DFT results

Q: What does GGA-PBE give for the orthorhombic MoW2Si6(100) surface in #69 (film thickness 6.8 Å)?
A: The work function is 4.29 eV.

Task: estimate the GGA-PBE result for CsRbH2 in P4/mmm.
Answer: volume 31.2 Å³ per atom

Q: What does GGA-PBE give for C substituting for N (site 4 of 4) in GeSi2N4 in R3m (1 in 16)?
A: The substitution energy is 3.49 eV.

Task: estimate the HSE06@PBE result for a (110) slab of diamond (C) (hydrogen-terminated film, 8.8 Å thick).
Answer: electron affinity 0.82 eV